Computed values

Formula & Symmetry & Theory & Theoretical band gap [eV] \\
\hline
Ge$_4$PbSi$_3$ & No. 156 & hybrid DFT (HSE06) & 0.00 \\